Simulation summary

crystal  symmetry  method  remark  result
LaCuSnTe  P4/nmm, no. 129  DFT-PBEsol  -  mass density 7.71 g/cm3; decomposition energy (negative if stable) 210 meV atom⁻¹; DOS at E_F 0.20 per eV per atom
LuHfZnGa3Al10  P4mm, no. 99  DFT-PBEsol  -  bulk elastic modulus 89 GPa
half-Heusler HfNiSi  -  DFT-HSE06  -  calculated minimum direct band gap 1.62 eV
CuGaSi2As4(102) surface  I-4, no. 82  r2SCAN+rVV10  may be polar  surface energy 0.96 J m⁻²